| compound | space group | case | method | remark | result |
|---|---|---|---|---|---|
| AgBiYb | P6_3mc | - | r²SCAN+rVV10 | doubtful: the average over energy may be far from the value at the Fermi level itself, and can even change the other way | density of states within about 0.4 eV of the Fermi level 2.780 states/eV per atom |
| BaGe2PdSi | Fmm2 | - | DFT-PBEsol | - | density of states within about 0.4 eV of the Fermi level 0.357 states/eV per atom |
| Cu2Ga7Y3 | R-3m | neutral Ga vacancy (6-fold site), 48-atom cell | DFT-PBEsol | - | density of states within about 0.4 eV of the Fermi level 0.401 states/eV per atom |
| CaIrPtSi2 | P4/nmm | - | r²SCAN+D3(BJ)+SOC | - | density of states within about 0.4 eV of the Fermi level 0.348 states/eV per atom |
| Bi3In3Ni4 | Pm | Mn replacing Ni (site 3 of 4), 12.5% Mn | DFT-r2SCAN | - | density of states within about 0.4 eV of the Fermi level 0.554 states/eV per atom; spin polarisation near the Fermi level -5.93 %; net spin moment of the cell 3.869 μB; largest spin moment on one atom 3.790 μB |
| Ge4Hf2Ti3 | P2_1/c | - | HISS | - | density of states within about 0.4 eV of the Fermi level 0.446 states/eV per atom |
| Fe3SiY2 | P6_3/mmc | Ti replacing Y, 1 in 12 | DFT-r2SCAN | doubtful | density of states within about 0.4 eV of the Fermi level 0.809 states/eV per atom; spin polarisation near the Fermi level -59.21 %; net spin moment of the cell 34.36 μB; largest spin moment on one atom 2.605 μB |
| Co4CuTa | F-43m | Fe replacing Cu, 1 in 4 | DFT-r2SCAN | - | density of states within about 0.4 eV of the Fermi level 0.955 states/eV per atom; spin polarisation near the Fermi level -52.32 %; net spin moment of the cell 25.62 μB; largest spin moment on one atom 3.118 μB |
| Ge3PbSiSn | Cm | - | DFT-r2SCAN | - | density of states within about 0.4 eV of the Fermi level 0.067 states/eV per atom; energy of mixing from SnGe4Si and SnPb4Si in the Cm structure 58.36 meV/atom |
| BiCa2S | R-3m | - | DFT-PBEsol | - | density of states within about 0.4 eV of the Fermi level 0.285 states/eV per atom |
| C15 Cr2Nb | - | - | TM | - | density of states within about 0.4 eV of the Fermi level 1.085 states/eV per atom |
| AuRuTi2 | P4/mmm | Ta replacing Ti, 1 in 16 | DFT-PBEsol | - | density of states within about 0.4 eV of the Fermi level 0.856 states/eV per atom |
| Mg3Y3CuZnGa | P3 | - | DFT-PBEsol | - | density of states within about 0.4 eV of the Fermi level 0.769 states/eV per atom |
| C6HfTa5 | C2/m | neutral C vacancy (site 1 of 2), 36-atom cell | r²SCAN+SOC | - | density of states within about 0.4 eV of the Fermi level 0.289 states/eV per atom |
| B2 AlRh | - | - | r²SCAN+SOC | - | density of states within about 0.4 eV of the Fermi level 0.319 states/eV per atom |
| MoNi2Pt | Pnma | Al replacing Pt, 1 in 8 | DFT-PBEsol | - | density of states within about 0.4 eV of the Fermi level 0.799 states/eV per atom |
| N4NbTa2V | Pmm2 | - | r²SCAN-L | - | density of states within about 0.4 eV of the Fermi level 0.113 states/eV per atom |
| Ti3Cu3O | Fd-3m | Ga substituting for Cu (6-fold site), 1 in 12 | DFT-PBEsol | - | density of states within about 0.4 eV of the Fermi level 0.884 states/eV per atom |
| HfMo8Nb2 | C2/m | Pb replacing Nb, 25% Pb | r²SCAN+SOC | - | density of states within about 0.4 eV of the Fermi level 0.620 states/eV per atom |
| InNZr4 | P2/m | neutral Zr self-interstitial, 24-atom cell | DFT-HSE06 | doubtful: the average over energy may be far from the value at the Fermi level itself, and can even change the other way | density of states within about 0.4 eV of the Fermi level 0.554 states/eV per atom |
| NbPtSi | Pnma | Co replacing Pt, 12.5% Co | DFT-PBEsol | - | density of states within about 0.4 eV of the Fermi level 0.574 states/eV per atom |
| Sr2LaRh4Sb3 | C222 | - | DFT-HSE06 | - | density of states within about 0.4 eV of the Fermi level 0.469 states/eV per atom |
| Sc3Bi2Se | C2/m | Mo substituting for Bi (site 2 of 3), 1 in 12 | DFT-PBEsol | - | density of states within about 0.4 eV of the Fermi level 0.387 states/eV per atom |
| Pt6Pd4Si5 | C2 | Ir substituting for Pt (site 5 of 6), 1 in 12 | DFT-HSE06 | - | density of states within about 0.4 eV of the Fermi level 0.294 states/eV per atom |